| formula | symmetry | theory | bulk modulus B [GPa] |
|---|---|---|---|
| tetragonal Fe1 Mn1 Ni9 Pt1 | #99 | SevenNet-0 (machine-learned potential) | 199 |